| crystal | case | theory | remark | thermochemical threshold energy at 0 K [eV] |
|---|---|---|---|---|
| the gas-phase dissociative ionization e⁻ + RuO2Br → RuOBr + O⁺ + 2 e⁻ | - | B2GP-PLYP-D3(BJ)//ωB97X-D3(BJ) | not checked against measurements; a ground state's spin is unsure | 19.10 |
| the gas-phase dissociative ionization e⁻ + SiPh(OMe) → SiPh⁺ + OCH3 + 2 e⁻ | - | PBE0-D3(BJ)//ωB97X-D3(BJ) | not checked against measurements | 11.04 |
| the gas-phase ion-pair formation e⁻ + ScCl3(PH3) → ScCl2(PH3)⁺ + Cl⁻ + e⁻ | - | ωB97M-V//ωB97X-D3(BJ) | not checked against measurements | 7.95 |
| gas-phase dissociative electron attachment e⁻ + Zn(OH)(hfac) → Zn(hfac) + OH⁻ | hfac: hexafluoroacetylacetonato | B2GP-PLYP-D3(BJ)//ωB97X-D3(BJ) | not checked against measurements | 2.35 |
| SiCl2 + H⁺ + 2e⁻ channel in the electron ionization of gas-phase SiHCl2 | - | B2GP-PLYP-D3(BJ)//ωB97X-D3(BJ) | not checked against measurements | 15.57 |
| gas-phase dissociative electron attachment e⁻ + GaMe3(AsH3) → GaMe3⁻ + AsH3 | - | ωB97M-V//ωB97X-D3(BJ) | not checked against measurements | 0.40 |
| electron-attachment-induced cleavage of vapor-phase Si2HCl5 into neutral SiHCl2SiCl2 and the atomic chlorine anion | parent molecule: pentachlorodisilane | ωB97M-V//ωB97X-D3(BJ) | not checked against measurements | 1.05 |
| the gas-phase dissociative electron attachment e⁻ + BF2(OH) → BF(OH) + F⁻ | - | B2GP-PLYP-D3(BJ)//ωB97X-D3(BJ) | not checked against measurements | 3.84 |
| the gas-phase dissociative ionization e⁻ + BCl2(OtBu) → BCl2 + OtBu⁺ (rearranged) + 2 e⁻ | - | ωB97M-V//ωB97X-D3(BJ) | not checked against measurements | 11.72 |
| gas-phase dissociative electron attachment e⁻ + SiPh(OMe)2 → SiPh(OMe)⁻ + OCH3 | - | PBE0-D3(BJ)//ωB97X-D3(BJ) | not checked against measurements | 2.50 |
| the gas-phase dissociative electron attachment e⁻ + SiCl2(SMe) → SiCl(SMe) + Cl⁻ | - | PBE0-D3(BJ)//ωB97X-D3(BJ) | not checked against measurements | -0.55 |
| CFCl2⁻ formation by electron attachment to gas-phase CFCl2I with loss of a neutral iodine atom | - | r²SCAN-D4//ωB97X-D3(BJ) | not checked against measurements | -0.23 |